Calculated properties

Crystal; Space group; Theory; Refractive index at 589 nm at 31° to the c axis; Principal refractive index at 589 nm (18° from a); Refractive index along the b axis at 589 nm
CsTlCrO4; P2_1/m; r2SCAN shifted to the HSE06 gap; 2.05; 2.16; 2.18